Ta2P3 (P-6m2, #187) by DFT-LDA (remark: doubtful: it includes the strain energy of another functional's geometry) → formation energy per atom -0.70 eV atom⁻¹
MgHg2ZnSe4 (P-42m) by HSE → formation energy per atom -0.72 eV atom⁻¹
SrMgBr2 (R-3m) by MACE-MPA-0 (machine-learned potential) → formation energy per atom -1.38 eV atom⁻¹
Ag4SrAs2 (R-3m, #166) by r²SCAN+SOC → formation energy per atom -0.39 eV atom⁻¹